{"formula": "aminated (001) surface of monoclinic HfO₂ with bridging NH₂ and OH densities of 3.8 and 3.8 nm⁻², respectively", "case": "reaction O-H* + MoOCl4 → O-MoOCl3* + HCl, supercell area 1.06 nm², p_gas = 10 Pa", "xc": "transition-state theory on HSE06-D3(BJ)//r²SCAN+rVV10", "remark": "r2SCAN+rVV10 missed its lab check on sticking probabilities; a higher saddle may lie on the way; an unconfirmed saddle; from a constrained structure, not a true saddle; the slab has a lower form; with estimated vibrations", "base-10 logarithm of the per-site net rate in s⁻¹ at 150 °C, assuming no competing reactions": 4.1, "base-10 logarithm of the per-site net rate in s⁻¹ at 250 °C, assuming no competing reactions": 4.2, "base-10 logarithm of the per-site net rate in s⁻¹ at 350 °C, assuming no competing reactions": 4.1, "base-10 logarithm of the per-site net rate in s⁻¹ at 450 °C, assuming no competing reactions": 4.1}